First-principles data

[DFT (r2SCAN)] Hf5ScN6 (C2/m): average partial charge on scandium by Bader partitioning = 1.74 e, average partial charge on hafnium by Bader partitioning = 2.06 e, average partial charge on nitrogen by Bader partitioning = -2.01 e
[r2SCAN+rVV10] RbCuScSe3 (Cmcm): density of electronic states at εF = 0.60 per eV per atom
[r2SCAN+rVV10 shifted to the HSE06 gap] SnTbCsI6 (P312) (remark: 4f levels left out): lowest photon energy with direct absorption coefficient α_dir ≥ 1 μm⁻¹ = 3.43 eV, calculated blueshift of the absorption onset from the bandgap = 0.00 eV, lowest photon energy with direct absorption coefficient α_dir ≥ 10 μm⁻¹ = 3.51 eV, coefficient of direct absorption for 589 nm light = 0.00 per μm, ideal solar cell efficiency η (thickness L = 0.5 μm, direct absorption) = 1.5 %
[DFT (r2SCAN)] GaAuLa6 (I4/mmm): real part of the dielectric function at 633 nm = -13, ε″(633 nm) = 25
[DFT (r2SCAN)] Mg2TiRh4Sn (P4/mmm): 400–700 nm absorption cross section per volume of a sphere in water in the small-particle limit = 12 μm²/μm³, 700–1350 nm absorption cross section per volume of a sphere in water in the small-particle limit = 5.0 μm²/μm³
[r2SCAN+rVV10] PdSeS (P2_12_12_1): elastic stiffness constant C44 = 5.1 GPa, elastic stiffness constant C55 = 8.7 GPa, elastic stiffness constant C66 = 57.7 GPa
[r2SCAN+rVV10] IrIn3F (Cmmm): unscreened free-electron (Drude) plasma energy = 4.71 eV, minimum Drude plasma frequency over polarization directions = 4.51 eV, lowest volume plasmon energy Ep = 1.81 eV, extent of the optically clear region above the plasmon energy = 0.29 eV, solar energy absorption of an opaque layer = 46 %, T_lum (film thickness 10 nm) = 79 %
[DFT (r2SCAN)] Ba3Ga2H6P6O18 (R-3): energy separation ΔE to the next valence band = 0.04 eV
[DFT (r2SCAN)] Ni2Ir (Cmcm): bare plasma frequency ωpl = 5.01 eV, Fermi-surface rms average of vF = 2.98 ×10⁵ m/s, ρλ = 6.82 ×10⁻¹⁶ Ω m², lowest plasma frequency ωp = 3.80 eV, ωp,max = 5.77 eV, resistivity scaling figure of merit ρλ for the best axis = 5.41 ×10⁻¹⁶ Ω m²
[DFT (r2SCAN)] ZnIrNiTa (I-4m2): real part of the dielectric function at 633 nm = 13, ε″(633 nm) = 29
[r2SCAN+rVV10] Ba2NBr (R-3m): energy separation ΔE to the next valence band = 0.24 eV
[r2SCAN+U+rVV10] BiCrO4 (P2/c): Pugh ratio (K/G) = 2.55, compressional wave velocity = 4.21 km/s, vt = 2.14 km/s, mean sound speed = 2.40 km/s, T_Debye = 293 K, κ_min = 0.80 W/mK
[r2SCAN+rVV10 shifted to the HSE06 gap] Pd2N2F3 (C2/m): n(589 nm) at 20° from the a axis = 1.34, index of refraction for b-polarized light (589 nm) = 1.64, RI at 589 nm (36° from the c axis) = 2.34
[r2SCAN+rVV10] YbAgRb2Cl6 (Fm-3m): magnetic moment = 0.00 μB/atom
[DFT (r2SCAN)] Ga3Pd12V (P4/mmm): density of electronic states at εF = 0.74 per eV per atom
[hybrid DFT (HSE06)] WTiAgO6 (C2/c): calculated band-gap energy = 1.76 eV
[r2SCAN+rVV10] NpAc2Cs3Te6 (C2/m): NN Np–Te separation = 3.21 Å, NN Ac–Te separation = 3.33 Å, NN Cs–Te separation = 3.80 Å
[DFT (r2SCAN)] Ag2GeF6 (P2_1/c): formation energy = -2.05 eV atom⁻¹
[DFT (r2SCAN)] Au4InSnBi2 (Imma): NN Au–Sn separation = 2.82 Å, NN Au–In separation = 2.83 Å, NN Au–Bi separation = 2.95 Å
[r2SCAN+rVV10] PdBa2P (P2_1/m): bare plasma frequency ωpl = 2.08 eV, Fermi-surface rms average of vF = 2.66 ×10⁵ m/s, ρλ = 32.6 ×10⁻¹⁶ Ω m², lowest plasma frequency ωp = 1.16 eV, ωp,max = 2.96 eV, resistivity scaling figure of merit ρλ for the best axis = 17.6 ×10⁻¹⁶ Ω m²
[r2SCAN+rVV10] PdAg2Br4 (Cmce): formation energy = -0.41 eV atom⁻¹
[r2SCAN+U] NiBiAc2O6 (C2/m): actinium 6d occupation number per atom = 1.1, centroid of the occupied Ac 6d PDOS (EF = 0) = -3.77 eV, actinium 5f occupation number per atom = 0.4, centroid of the occupied Ac 5f PDOS (EF = 0) = -3.52 eV, oxygen 2p occupation number per atom = 4.9, centroid of the occupied O 2p PDOS (EF = 0) = -3.29 eV
[r2SCAN+rVV10] SnAgP2Se6 (C2), recoil-free γ-ray resonance absorption by tin-119: Sn IS vs. CaSnO3 or SnO2 = 2.99 mm/s, quadrupolar splitting for Sn = 0.10 mm/s, electric field gradient Vzz at Sn = -1.10 ×10²¹ V/m², ηQ(Sn) = 0.77
[DFT (r2SCAN)] Ti2Cr4Cu3Se12 (C2/c): magnetisation μ0M = 0.31 T, Fermi-level spin polarization = 47 %